DFT results

As2MnO6Si in No. 14 by r²SCAN+U => compression modulus 23 GPa
orthorhombic Bi$_{2}$TiWO$_{8}$ in P222$_{1}$ by r²SCAN => compression modulus 93 GPa